When hexagonal yttrium orthoaluminate (No. 194) (at: M) is calculated with PBEsol, harmonic, the lowest zone-centre optic phonon wavenumber calculated with PBEsol (negative when imaginary) is 112 cm⁻¹, the GGA-PBEsol frequency of the top Gamma-point phonon excluding the LO shift is 849 cm⁻¹, the lowest cell-doubling zone-boundary phonon frequency from PBEsol (imaginary frequencies given as negative) is -107 cm⁻¹, the PBEsol frequency of the most unstable phonon mode (negative, or 0 if no mode is unstable) is -115 cm⁻¹, the ω_max (PBEsol phonons) is 849 cm⁻¹ and the ω_min(M) (PBEsol, < 0 if imaginary) is -107 cm⁻¹.
We ran PBEsol, harmonic on Ni3PbBiS2 (R-3m) and found that its lowest zone-centre optic phonon wavenumber calculated with PBEsol (negative when imaginary) is 56 cm⁻¹, its GGA-PBEsol frequency of the top Gamma-point phonon excluding the LO shift is 380 cm⁻¹, its lowest cell-doubling zone-boundary phonon frequency from PBEsol (imaginary frequencies given as negative) is 35 cm⁻¹, its PBEsol frequency of the most unstable phonon mode (negative, or 0 if no mode is unstable) is 0 cm⁻¹, its ω_max (PBEsol phonons) is 383 cm⁻¹ and its PBEsol mean phonon frequency ⟨ω⟩ is 168 cm⁻¹.
We ran PBEsol, harmonic on CsLa2CuTeS3 (No. 63) (element: Cu) and found that its lowest zone-centre optic phonon wavenumber calculated with PBEsol (negative when imaginary) is 40 cm⁻¹, its GGA-PBEsol frequency of the top Gamma-point phonon excluding the LO shift is 325 cm⁻¹, its lowest cell-doubling zone-boundary phonon frequency from PBEsol (imaginary frequencies given as negative) is 24 cm⁻¹, its PBEsol frequency of the most unstable phonon mode (negative, or 0 if no mode is unstable) is 0 cm⁻¹, its ω_max (PBEsol phonons) is 333 cm⁻¹ and its PBEsol mean phonon frequency ⟨ω⟩ is 141 cm⁻¹.
We ran PBEsol, harmonic on LaRuSi3 (No. 107) and found that its lowest zone-centre optic phonon wavenumber calculated with PBEsol (negative when imaginary) is 139 cm⁻¹, its GGA-PBEsol frequency of the top Gamma-point phonon excluding the LO shift is 392 cm⁻¹, its lowest cell-doubling zone-boundary phonon frequency from PBEsol (imaginary frequencies given as negative) is 94 cm⁻¹, its PBEsol frequency of the most unstable phonon mode (negative, or 0 if no mode is unstable) is 0 cm⁻¹, its ω_max (PBEsol phonons) is 410 cm⁻¹ and its PBEsol mean phonon frequency ⟨ω⟩ is 222 cm⁻¹.